With mBEEF, we obtain for rhombohedral Mg2AsPSe6 (#146) (remark: doubtful: it includes the strain energy of another functional's geometry) a mixing energy relative to MgPSe3 and MgAsSe3 in the R-3 structure of 3.756 meV/atom.